## Cs3Sm2AcTe6 [C2/m]
r2SCAN+rVV10 results
volume per atom: 41.9 Å³ per atom

## PtSnTe [P213, no. 198]
r2SCAN shifted to the HSE06 gap results
static index of refraction (electronic only): 5.24
clamped-ion dielectric permittivity ε(∞): 27.4
refractive index at 589 nm: 5.59
lowest photon energy with direct absorption coefficient α_dir ≥ 1 μm⁻¹: 0.53 eV
calculated onset energy in excess of the band gap Eg: 0.28 eV
lowest photon energy with direct absorption coefficient α_dir ≥ 10 μm⁻¹: 1.10 eV

## NbPd6W [Pmm2, no. 25]
r²SCAN results
mean ε2 over 800–2500 nm (interband only, no Drude term): 31

## AlIrRhTa [I-4m2, no. 119]
r²SCAN results
tantalum 5d occupation number per atom: 3.8
occupied Ta 5d band center relative to the Fermi level: -3.98 eV
rhodium 4d occupation number per atom: 8.3
occupied Rh 4d band center relative to the Fermi level: -3.65 eV
iridium 5d occupation number per atom: 8.0
occupied Ir 5d band center relative to the Fermi level: -3.97 eV

## BrClIPu [Imm2, no. 44]
r2SCAN+rVV10 results
magnitude of the Pu spin magnetic moment with spin-orbit coupling: 4.57 Bohr magnetons
total spin mag. moment incl. SO coupling: 4.85 μB per formula unit

## Ca2O6SrTe [P21/c, no. 14]
r²SCAN results
calculated bandgap: 4.06 eV

## MgO4V2 [P-1, no. 2]
r2SCAN+U results
electric field gradient (EFG) Vzz at magnesium nuclei: -1.27 ×10²¹ V/m²
EFG asymmetry parameter η at the Mg site: 0.12
magnitude of e²qQ/h at the Mg site: 6.12 MHz
max. NQR freq. (Mg): 1.83 MHz
electric field gradient (EFG) Vzz at vanadium nuclei: -6.81 ×10²¹ V/m²
EFG asymmetry parameter η at the V site: 0.80

## C20H20N6NiO10 [P-1, no. 2]
r2SCAN+rVV10 results
elastic constant C45: -6.8 GPa
elastic constant C46: 2.6 GPa
elastic constant C56: -4.9 GPa

## Au5GeMg4 [P4/mmm, no. 123]
r²SCAN results
DOS(EF): 0.26 per eV per atom

## GaNiZn [P42/mmc, no. 131]
r²SCAN results
calculated bandgap: 0.00 eV

## Al5Ru6Sc [Immm, no. 71]
r²SCAN results
Bader partial charge averaged over Sc sites: 1.51 e
Bader partial charge averaged over Ru sites: -1.87 e
Bader partial charge averaged over Al sites: 1.94 e

## As2CsSe3 [Pnma, no. 62]
r2SCAN+rVV10 results
electron m* (∥ b): 0.41 m0
electron effective mass along c: 0.66 m0
effective electron mass in the a direction: 0.79 m0